First-principles data

Crystal; Space group; Method; net spin moment [μB per atom]
gold tantalum oxide AuTaO3; P2/m, monoclinic; r2SCAN+rVV10; 0.0